We ran rSCAN on ScKS2 (scandium potassium sulfide) (R-3m, no. 166) (remark: doubtful: it includes the strain energy of another functional's geometry) and found that its E_f is -2.05 eV per atom.

We ran AM05 on Pb3Se4 (C2/m) (remark: doubtful: it includes the strain energy of another functional's geometry) and found that its E_f is -0.35 eV per atom.

When HfSnS3Te (P3m1) is calculated with r2SCAN meta-GGA (remark: doubtful: it includes the strain energy of another functional's geometry), the E_f is -1.00 eV per atom.

When InAl2GaAs2Sb2 (Pm, no. 6) is calculated with r2SCAN meta-GGA, the E_f is -0.35 eV per atom.

When AlPOSe3 (P1, no. 1) is calculated with DFT-LDA (remark: doubtful: it includes the strain energy of another functional's geometry), the E_f is -0.89 eV per atom.

When CuIn3P2Te2 (P-4m2) is calculated with SCAN+rVV10 (remark: doubtful: it includes the strain energy of another functional's geometry), the E_f is -0.28 eV per atom.

When Sr2SnSiO6 (P21, no. 4) is calculated with r2SCAN+rVV10, the E_f is -2.78 eV per atom.

When TaV2Pd9 (P-3m1) is calculated with r2SCAN meta-GGA, the E_f is -0.36 eV per atom.

We ran HSE06 hybrid DFT on SrTiPd2Al intermetallic (I-4m2, no. 119) and found that its E_f is -0.59 eV per atom.

We ran r2SCAN meta-GGA on SrMgZnAl2 (I-4m2) and found that its E_f is -0.18 eV per atom.

When TiNb2Si2C5 (R3m, no. 160) is calculated with HSE06 hybrid DFT, the E_f is 0.00 eV per atom.

We ran BEEF-vdW on Hf4TiS6Se4 (P3m1) and found that its E_f is -1.46 eV per atom.

When PdAuZn (I4mm) is calculated with PET-OMAD-S (machine-learned potential), the E_f is -0.35 eV per atom.

When Hg5Cu intermetallic (P4/mmm, no. 123) is calculated with r2SCAN+D4+SOC, the E_f is 0.08 eV per atom.

We ran r2SCAN meta-GGA on WZrTe4 (tungsten zirconium telluride) (R3m, no. 160) (remark: doubtful: it includes the strain energy of another functional's geometry) and found that its E_f is -0.45 eV per atom.

We ran r2SCAN meta-GGA on Sc3CuIn3Si2 (scandium copper indium silicide) (P-62m, no. 189) and found that its E_f is -0.47 eV per atom.